First-principles data

| compound | symmetry | method | field gradient Vzz (Cs) [×10²¹ V/m²] | field gradient's asymmetry (Cs) | quadrupole coupling size (Cs) [MHz] | highest NQR line (Cs) [MHz] | field gradient Vzz (Tl) [×10²¹ V/m²] | field gradient's asymmetry (Tl) |
|---|---|---|---|---|---|---|---|---|
| CsTlCoI4 (cesium thallium cobalt iodide) | P2_1/m | r²SCAN+U+rVV10 | -3.93 | 0.55 | 0.326 | 0.068 | -2.48 | 0.12 |